interstitial H near the HfO2/Ge(001) interface, 0.4 Å into the Ge from interface 2, the lower (001) face of Ge against HfO2, bonded to 1 O at charge +1, bonded to 1 O at charge -1
functional: r2SCAN meta-GGA
remark: one site in one model; shallow levels aren't counted; its depth differs with its charge
stable charge state throughout the Ge band gap: 1 e

O vacancy close to the Ge(001)/SiO2 interface, at a depth of 4.0 Å in amorphous SiO2 from interface 2, 2-fold coordinated by Si
functional: HSE06 hybrid DFT
remark: one site in one model; shallow levels aren't counted
stable charge state throughout the Ge band gap: 0.00 e

Ge dangling bond (backed by three O) with added Cl near the interface of nitrided GeO2 on Ge(001), 5.1 Å deep in a-GeO2, measured from interface 1
functional: r2SCAN meta-GGA
remark: one site in one model; shallow levels aren't counted; a lower structure may be missing
stable charge state throughout the Ge band gap: 0.00 e